Calculated properties

## AgCrSeTe [R3m]
PET-OMat-S (machine-learned potential) results
lowest zone-center optical phonon frequency (negative if imaginary): 37.73 cm⁻¹

## BiSbI6 [R3]
MACE-MPA-0+D3(BJ) (machine-learned potential) results
lowest zone-center optical phonon frequency (negative if imaginary): 35.30 cm⁻¹

## ordered In$_{0.5}$Ga$_{0.5}$S$_{0.5}$Se$_{0.5}$ [R3m]
PET-OMAD-S+D3(BJ) (machine-learned potential) results
lowest zone-center optical phonon frequency (negative if imaginary): 20.37 cm⁻¹

## ordered MoAs$_{0.5}$P$_{0.5}$ [Pmn2$_1$]
PBE results
lowest zone-center optical phonon frequency (negative if imaginary): 135.1 cm⁻¹